Computed values

[ωB97M-V//r²SCAN+rVV10] LiF(100) surface, reaction Li* + F* + CH3SH(g) → Li vacancy + Li(SCH3)(g) + HF(g) at a top Li atom (originally bonded to 5 F), cell area 1.18 nm² (remark: r2SCAN+rVV10 missed its lab check on which materials etch): overall energy of reaction per atom etched = 4.87 eV
[HSE] quartz (SiO2) (No. 154), zirconium-gallium pair (Zr_Si–Ga_Si), charge 0, spin 1/2, about C1 symmetry, nucleus: Si with 4 O at 1.60 to 1.62 Å, 4.18 Å from the atom with the most spin (remark: HSE06, which gave the structure, may spread the hole too far): net spin within the atom's Voronoi cell = 0.000 electrons